Rb2O2 in Immm; r²SCAN; volume 22.2 Å³/atom
Rb2AgNbS4 in Fddd; an optimally tuned hybrid with spin-orbit coupling; computed electronic band gap 3.95 eV
β-white P; r2SCAN+rVV10; heat of formation 0.17 eV per atom; vs measured: P (red): formation enthalpy -18 kJ/mol, or -0.187 eV/atom (298 K)
Be2PH in R-3m; HSE06; net spin moment 0.00 μB/atom
Cu2HgSiSe4 in Pmn2_1; a search for surface states (r2SCAN) (remark: may differ on a face or cut of like energy; a narrow gap among heavy atoms, without spin-orbit coupling); computed extent of unoccupied surface states into the band gap 0.00 eV; computed extent of occupied surface states into the band gap 0.00 eV; computed combined extension of occupied and unoccupied surface states into the gap 0.00 eV
Mg2CdZnSe4 (1 0 2) surface in I-42m; r2SCAN+rVV10; E_vac − E_VBM 6.24 eV
MgBe2Te3 (3 3 -1) surface in Cc; r²SCAN; surface energy per unit area 0.38 J m-2
Li2PtIn in F-43m; r²SCAN; volume 15.8 Å³/atom
LaSn2 in Cmmm; r2SCAN+rVV10; shear elastic modulus 29 GPa; Young modulus 74 GPa
CsPd2F5 in Imma; r²SCAN; heat of formation -1.88 eV per atom
CuAlOSe in P4/nmm; r²SCAN; crystal density 5.01 g cm⁻³; energy above the lowest-energy combination of other phases 244 meV/atom; atomization energy per atom 4.64 eV per atom
TcCo2Ga8 in Cmmm; r2SCAN, with faces that a learned potential relaxed and DFT didn't; E_f (5 nm NP, from slabs relaxed by MLIP, not DFT) 0.035 eV per atom
FeIr3 (1 1 1) surface in I4/mmm; r²SCAN; surface energy per unit area 2.67 J m-2
SrGeO3 in P-1; r²SCAN; shear elastic modulus 27 GPa; Young modulus 71 GPa
AlB2-type TaB2 in P6/mmm; r²SCAN; crystal density 12.30 g cm⁻³; energy above the lowest-energy combination of other phases 65 meV/atom; atomization energy per atom 7.46 eV per atom; D(EF) 0.31 per eV per atom; vs measured: density 12.6 g/cm³ (AlB2 type, X-ray density), cohesive energy 7.37 eV per atom (hexagonal, atomization energy from thermochemical data at 298 K)
Mn3Ge5Br16 in Cm, gap: HSE06, wavelength: 589, thickness: 500; r2SCAN with independent particles and HSE06's gap, at 589 nm; n at 589 nm (for ħω < direct Eg) 2.21; double refraction at 589 nm (if that is longer than the direct-gap wavelength) 0.058